Simulation summary

Within DFT (r2SCAN), NiIrSi2 (Pmm2) is found to have a plasma frequency of 4.80 eV, a rms Fermi velocity of 6.09 ×10⁵ m/s, a resistivity times mean free path of 14.9 ×10⁻¹⁶ Ω m², a lowest plasma frequency of 3.85 eV, a highest plasma frequency of 5.48 eV and a resistivity times mean free path along best axis of 12.1 ×10⁻¹⁶ Ω m². Within DFT (r2SCAN), ScMg$_{5}$In$_{6}$ (Immm) is found to have a plasma frequency of 5.91 eV, a rms Fermi velocity of 8.76 ×10⁵ m/s, a resistivity times mean free path of 13.0 ×10⁻¹⁶ Ω m², a lowest plasma frequency of 5.63 eV, a highest plasma frequency of 6.18 eV and a resistivity times mean free path along best axis of 12.2 ×10⁻¹⁶ Ω m². Within DFT (r2SCAN), PtCu5Au4 (P4/mmm) is found to have a plasma frequency of 7.22 eV, a rms Fermi velocity of 9.90 ×10⁵ m/s, a resistivity times mean free path of 9.72 ×10⁻¹⁶ Ω m², a lowest plasma frequency of 7.13 eV, a highest plasma frequency of 7.26 eV and a resistivity times mean free path along best axis of 8.97 ×10⁻¹⁶ Ω m². Within DFT (r2SCAN), La$_{2}$MgZrO (P4/mmm) is found to have a plasma frequency of 2.74 eV, a rms Fermi velocity of 3.08 ×10⁵ m/s, a resistivity times mean free path of 21.8 ×10⁻¹⁶ Ω m², a lowest plasma frequency of 2.72 eV, a highest plasma frequency of 2.79 eV and a resistivity times mean free path along best axis of 20.8 ×10⁻¹⁶ Ω m². Zr$_{5}$TiZn$_{3}$ (P6$_{3}$/mcm) was studied in DFT (r2SCAN), where its plasma frequency equals 1.15 eV, its rms Fermi velocity equals 1.33 ×10⁵ m/s, its resistivity times mean free path equals 55.8 ×10⁻¹⁶ Ω m², its lowest plasma frequency equals 0.97 eV, its highest plasma frequency equals 1.45 eV and its resistivity times mean free path along best axis equals 38.8 ×10⁻¹⁶ Ω m². Na2Sc2Sb2O (I4/mmm) was studied in DFT (r2SCAN), where its plasma frequency equals 0.71 eV, its rms Fermi velocity equals 3.11 ×10⁵ m/s, its resistivity times mean free path equals 322 ×10⁻¹⁶ Ω m², its lowest plasma frequency equals 0.67 eV, its highest plasma frequency equals 0.78 eV and its resistivity times mean free path along best axis equals 288 ×10⁻¹⁶ Ω m². CaPd$_{5}$Sb$_{2}$ (Immm) was studied in DFT (r2SCAN), where its plasma frequency equals 3.75 eV, its rms Fermi velocity equals 4.07 ×10⁵ m/s, its resistivity times mean free path equals 16.2 ×10⁻¹⁶ Ω m², its lowest plasma frequency equals 3.24 eV, its highest plasma frequency equals 4.13 eV and its resistivity times mean free path along best axis equals 13.8 ×10⁻¹⁶ Ω m². LiY2Os (Fm-3m) was studied in DFT (r2SCAN), where its plasma frequency equals 4.46 eV, its rms Fermi velocity equals 4.99 ×10⁵ m/s and its resistivity times mean free path equals 12.6 ×10⁻¹⁶ Ω m². Within DFT (r2SCAN), Sr$_{2}$ZnScO$_{5}$ (Cmc2$_{1}$) is found to have a plasma frequency of 1.16 eV, a rms Fermi velocity of 1.13 ×10⁵ m/s, a resistivity times mean free path of 46.3 ×10⁻¹⁶ Ω m², a lowest plasma frequency of 0.88 eV, a highest plasma frequency of 1.45 eV and a resistivity times mean free path along best axis of 29.7 ×10⁻¹⁶ Ω m². La$_{3}$CSb (Cmcm) was studied in r2SCAN+rVV10, where its plasma frequency equals 1.68 eV, its rms Fermi velocity equals 2.18 ×10⁵ m/s, its resistivity times mean free path equals 41.6 ×10⁻¹⁶ Ω m², its lowest plasma frequency equals 1.32 eV, its highest plasma frequency equals 1.84 eV and its resistivity times mean free path along best axis equals 35.0 ×10⁻¹⁶ Ω m². Cs$_{2}$Zn$_{3}$GeAs$_{4}$ (C222) was studied in r2SCAN+rVV10, where its plasma frequency equals 0.74 eV, its rms Fermi velocity equals 2.54 ×10⁵ m/s, its resistivity times mean free path equals 264 ×10⁻¹⁶ Ω m², its lowest plasma frequency equals 0.23 eV, its highest plasma frequency equals 0.89 eV and its resistivity times mean free path along best axis equals 189 ×10⁻¹⁶ Ω m². Nb$_{3}$AsN (Cmcm) was studied in DFT (r2SCAN), where its plasma frequency equals 3.71 eV, its rms Fermi velocity equals 3.97 ×10⁵ m/s, its resistivity times mean free path equals 15.2 ×10⁻¹⁶ Ω m², its lowest plasma frequency equals 3.10 eV, its highest plasma frequency equals 4.07 eV and its resistivity times mean free path along best axis equals 12.0 ×10⁻¹⁶ Ω m². Within r2SCAN+U, Zn$_{2}$NiPaO$_{6}$ (C2/c) is found to have a plasma frequency of 0.35 eV, a rms Fermi velocity of 1.08 ×10⁵ m/s, a resistivity times mean free path of 510 ×10⁻¹⁶ Ω m², a lowest plasma frequency of 0.26 eV, a highest plasma frequency of 0.41 eV and a resistivity times mean free path along best axis of 421 ×10⁻¹⁶ Ω m². Within r2SCAN+rVV10, hafnium ditelluride (P6$_{3}$mc) is found to have a plasma frequency of 1.03 eV, a rms Fermi velocity of 2.96 ×10⁵ m/s, a resistivity times mean free path of 163 ×10⁻¹⁶ Ω m², a lowest plasma frequency of 0.27 eV, a highest plasma frequency of 1.24 eV and a resistivity times mean free path along best axis of 112 ×10⁻¹⁶ Ω m². CrMnCoGa (F-43m) was studied in DFT (r2SCAN), where its plasma frequency equals 4.31 eV, its rms Fermi velocity equals 5.09 ×10⁵ m/s, its resistivity times mean free path equals 13.9 ×10⁻¹⁶ Ω m² and its spin polarisation of current equals 83 %. Within DFT (r2SCAN), Ba$_{2}$Zn$_{3}$Si (Fmmm) is found to have a plasma frequency of 2.37 eV, a rms Fermi velocity of 3.73 ×10⁵ m/s, a resistivity times mean free path of 40.2 ×10⁻¹⁶ Ω m², a lowest plasma frequency of 1.78 eV, a highest plasma frequency of 2.64 eV and a resistivity times mean free path along best axis of 34.6 ×10⁻¹⁶ Ω m².